Computed values

amorphous Fe80Si7B8P5 alloy; r²SCAN (remark: a learned potential made the glass; this method failed its lab check); vibrational thermal conductivity at 300 K: 0.90 W/(m K)
amorphous Si3N4, interstitial Cu, mean over sites; HSE (remark: this method missed its lab check in oxides; a learned potential made the glass; only 2 of 6 sites gave a value); vertical level above valence band (charge +2 to +1): 1.41 eV; vertical level below conduction band (charge +2 to +1): 2.89 eV; vertical level above valence band (charge +1 to +2): -0.49 eV; vertical level below conduction band (charge +1 to +2): 4.80 eV
amorphous Si68Al21Ta11 oxide; HSE (remark: a learned potential made the glass); calculated gap with tail states: 5.151 eV
amorphous 39.5HfO2·18.5Y2O3·33.1ZrO2·8.9Al2O3; r²SCAN+rVV10 (remark: a learned potential made the glass; this method failed its lab check; its conductivities tend to be low); Allen-Feldman thermal conductivity (100 K): 0.428 W/(m K); Allen-Feldman thermal conductivity (150 K): 0.602 W/(m K); Allen-Feldman thermal conductivity (200 K): 0.729 W/(m K); Allen-Feldman thermal conductivity (250 K): 0.820 W/(m K); Allen-Feldman thermal conductivity (400 K): 0.962 W/(m K); Allen-Feldman thermal conductivity (500 K): 1.01 W/(m K)
amorphous Al62P25Na13 oxide; r²SCAN+rVV10 (remark: a learned potential made the glass); harmonic heat capacity (500 K): 0.996 J/(g K); harmonic heat capacity (600 K): 1.05 J/(g K)
amorphous 61.9ZnO·16.8Al2O3·12.3In2O3·9SnO2; r²SCAN with HSE06's shift (remark: a learned potential made the glass); refractive index at 633 nm: 1.942
a-Si0.69Mg0.31O1.127N0.376; r²SCAN+rVV10 (remark: a learned potential made the glass); mean Born charge (Mg): 2.05 e; mean Born charge (N): -2.10 e; mean Born charge (O): -1.80 e; mean Born charge (Si): 3.16 e
an amorphous solid of 0.2% H, 33.2% N, 66.6% Si by atoms, at 2.9 g/cm³; r²SCAN+rVV10 (remark: a learned potential made the glass); harmonic heat capacity (500 K): 0.890 J/(g K); harmonic heat capacity (600 K): 0.936 J/(g K)
amorphous 80.2ZnO·19.8Ga2O3; r²SCAN (remark: a learned potential made the glass); static dielectric constant: 12.270
a-As15Sb19Se66; r²SCAN+rVV10 (remark: a learned potential made the glass); density: 4.844 g/cm³; Young's modulus: 18.265 GPa; mean bond length: 2.534 Å; formation energy: -0.080 eV/atom
amorphous Fe55Co34Ta11; r²SCAN (remark: a learned potential made the glass; some cells are partly ordered); harmonic heat capacity (100 K): 0.198 J/(g K); harmonic heat capacity (150 K): 0.264 J/(g K); harmonic heat capacity (200 K): 0.297 J/(g K); harmonic heat capacity (250 K): 0.315 J/(g K); harmonic heat capacity (300 K): 0.325 J/(g K); harmonic heat capacity (400 K): 0.336 J/(g K)
amorphous 62.6In2O3·21.1ZnO·16.3GeO2; r²SCAN+rVV10 (remark: a learned potential made the glass); electronic dielectric constant: 4.34; static dielectric constant: 15.6